Calculated properties

* LiGa₂Al [P4/mmm]: DFT-r2SCAN calculated band gap 0.00 eV